When MgS2 (C2/m) is calculated with PBEsol, the bulk modulus B_0 is 62 GPa.

When Si3Ge2Sn (P3m1) (+2% uniaxial strain along [1-100]) is calculated with PBE, the strain averaged over the two transverse directions is -0.421 %.

When In4SSeTe2 (P3m1, no. 156) is calculated with r2SCAN+rVV10, the m_h* (harmonic average over directions) is 0.109 mₑ.

We ran PBEsol on AgWO3 (Pm-3m) and found that its formation enthalpy is -1.48 eV per atom.

We ran PBE+D3(BJ) on W3MoS8 (P-6m2) (+2.25% biaxial strain in the (0001) plane) and found that its strain perpendicular to the (0001) plane is -0.720 %.

When BrIMg (P3m1, no. 156) (+0.8% [11-20] uniaxial strain) is calculated with PBE+D3(BJ), the E_strained − E_unstrained is 0.264 meV/atom and the longitudinal stress in uniaxial tension (+) or compression (−) is 0.380 GPa.

When Y3NiAlS7 (P63) (spins alternating (0001) planes) is calculated with PBEsol, the magnetization M is 0.00 μB per atom.

We ran vdW-DF-cx on a 2D sheet of SeTeZr and found that its calculated E_g is 0.00 eV.

When AlGaInN3 (Cm, no. 8) is calculated with SevenNet-0 (machine-learned potential), the lowest zone-center optical phonon frequency (negative if imaginary) is 134.6 1/cm.

We ran GFN1-xTB (tight binding) on nevskite (BiSe) (P-3m1) (+1.6% biaxial strain in the (0001) plane) and found that its E_strained − E_unstrained is 3.004 meV/atom and its direction-averaged in-plane stress σ_ip (positive for tension) is 1.124 GPa.

We ran PBE on Sr2HfZrO6 (P4/mcc) and found that its energy relative to the ordered I4/m structure is 0.103 meV/atom.

When MoSe3TeW (P3m1, no. 156) (-2.25% [11-20] uniaxial strain) is calculated with rev-vdW-DF2, the calculated E_g^dir is 1.004 eV.